Ga2Al10AsP7Sb4 (Cm); GGA-PBEsol; energy of mixing from GaAl5As4Sb2 and GaAl5P4Sb2 in the P3m1 structure 2.575 meV/atom